Calculated properties

- Ru monomer at an A step (square microfacet) on Os(0001): r2SCAN+rVV10 distance to the nearest Os atom (at the step's foot) 2.52 Å, Bader charge (at the step's foot) 0.04 e, magnitude of its Hirshfeld spin moment (at the step's foot) 0.85 μB